{"formula": "Sc2Cr2O7", "sg": "I41/amd, No. 141", "xc": "PBE+U", "formation energy per atom [eV atom⁻¹]": -2.84}
{"formula": "BaHfSe2", "sg": "R3m", "xc": "MACE-MPA-0 (machine-learned potential)", "formation energy per atom [eV atom⁻¹]": -1.01}
{"formula": "fluorite-type SiO2", "sg": "Fm-3m", "xc": "PBE+D3(BJ)", "energy relative to the P213 phase [meV/atom]": 1060}
{"formula": "ZrVSi4", "sg": "P2/c, No. 13", "case": "constrained to the ZrTiSi4 lattice", "xc": "PBEsol", "calculated energy band gap [eV]": 0.00}
{"formula": "TiTaCN", "sg": "R3m, No. 160", "case": "at 4 GPa", "xc": "r2SCAN", "calculated energy band gap [eV]": 0.00}
{"formula": "TiSe2", "case": "atomically thin sheet", "xc": "PBEsol", "unit-cell edge length a [Å]": 3.461, "mean distance to the closest neighbouring atom [Å]": 2.534, "thickness excluding van der Waals radii [Å]": 3.116, "d_min(Ti–first shell) [Å]": 2.534, "maximum distance from Ti to its first-shell neighbors [Å]": 2.534}
{"formula": "CaH4CdO4", "case": "atomically thin sheet", "xc": "r2SCAN", "EA [eV]": 1.39}
{"formula": "MnFePt6", "sg": "P4/mmm, No. 123", "xc": "r2SCAN", "remark": "doubtful: it includes the strain energy of another functional's geometry", "formation energy per atom [eV atom⁻¹]": -0.42}